When a MgAgCu(100) slab (space group P4/nmm) (7.6-Å-thick slab) is calculated with DFT-HSE06 (remark: doubtful: it includes the strain energy of another functional's geometry), the surface energy is 1.09 J/m². We ran DFT-r2SCAN on the (010) surface of Au8Ag3Al2 (space group Cmmm) (7.5 Å film) and found that its surface energy is 1.12 J/m². We ran MACE-MPA-0 (machine-learned potential) on a Fe5Co4Pd(101) slab (space group P4/m) (10.4-Å-thick slab) and found that its surface energy is 2.37 J/m². We ran DFT-PBEsol on a hexagonal TaSi2(11-20) slab (3.2-Å-thick slab) and found that its surface energy is 2.33 J/m². When a MnFe4PtNi2(010) slab (space group Cm) (4.1-Å-thick slab) is calculated with DFT-HSE06 (remark: doubtful: it includes the strain energy of another functional's geometry), the surface energy is 1.75 J/m². We ran DFT-r2SCAN on the (001) surface of CeRuSn (space group C2/m) (14.4 Å film) and found that its surface energy is 1.22 J/m². We ran HSE12s on a Ti3Ge(110) slab (space group Cmcm) (10.0-Å-thick slab) (remark: doubtful: it includes the strain energy of another functional's geometry) and found that its surface energy is 2.32 J/m². We ran DFT-PBEsol on a Pd3Ni7(100) slab (space group C2/m) (12.7-Å-thick slab) and found that its surface energy is 2.30 J/m². We ran DFT-r2SCAN on an Au3Cu2(001) slab (space group C2/m) (4.5-Å-thick slab) and found that its surface energy is 1.25 J/m². In the lab, Cu0.4Au0.6 (alloy) shows a mean surface energy of 0.91 J/m² (1123 K). We ran WC on a Co3Ag(11-20) slab (space group P-6m2) (6.4-Å-thick slab) (remark: doubtful: it includes the strain energy of another functional's geometry) and found that its surface energy is 2.42 J/m². When a monoclinic La2MnNiO6(010) slab (10.8-Å-thick slab) is calculated with DFT-PBEsol, the surface energy is 1.32 J/m². We ran r2SCAN+SOC on a TiRuRhIn(110) slab (space group F-43m) (6.6-Å-thick slab) (remark: doubtful: it includes the strain energy of another functional's geometry) and found that its surface energy is 2.03 J/m². When a Mg3Pb4Se7(100) slab (space group C2/m) (8.3-Å-thick slab) is calculated with PET-OMAD-S (machine-learned potential), the surface energy is 0.38 J/m². We ran PET-MAD-S 1.6+D3(BJ) (machine-learned potential) on the (110) surface of AgBSe2 (space group I-42d) (10.0 Å film) and found that its surface energy is 0.38 J/m². When the (11-20) surface of HfTiN2 (space group P63/mmc) (7.7 Å film) is calculated with r2SCAN+SOC (remark: doubtful: it includes the strain energy of another functional's geometry), the surface energy is 2.77 J/m². We ran DFT (LDA) on the (10-10) surface of Ca2RhZn3 (space group P63/mmc) (9.2 Å film) (remark: doubtful: it includes the strain energy of another functional's geometry) and found that its surface energy is 1.26 J/m².